First-principles data

OsTaC (P3, #143) by r2SCAN → net magnetic moment μ 0.00 Bohr magnetons per atom
YLiO₂ (Pnma, #62) by r2SCAN → E_form -3.17 eV atom⁻¹
Mn₂Li₆ON₂S (Pc, #7), (010) face by r2SCAN → valence band maximum below the vacuum level 2.49 eV
CuLa₄O₇ (C2/m, #12), (201̄) face by r2SCAN → surface energy σ 0.74 J/m2
MnMo₆Ti (R3̄m, #166) by PBEsol → crystallographic density Dx 9.58 g/cm³, total density of states (TDOS) at EF 0.70 per eV per atom
Au₂O₃Se₃S (P1, #1) by r2SCAN+rVV10 → theoretical minimum direct band gap 0.43 eV
Co₃CaO₆ (Cmcm, #63) by r2SCAN → bulk modulus B0 133 GPa
IrReTi₂ (Cmcm, #63) by r2SCAN → shear modulus μ 133 GPa, elastic modulus 339 GPa
AlFeCu₂Te₄ (P4̄m2, #115), (114) face by r2SCAN+rVV10 → surface energy σ 0.50 J/m2
NiAgO₃ (Cmmm, #65) by r2SCAN, from the Fermi surface → average Drude plasma frequency 1.90 eV
Zr3Pd4B3 (P321) by r2SCAN → average volume per atom 14.0 A^3/atom
Al₄PtGe₅ (Cmcm, #63), spin-restricted by r2SCAN → average volume per atom 20.9 A^3/atom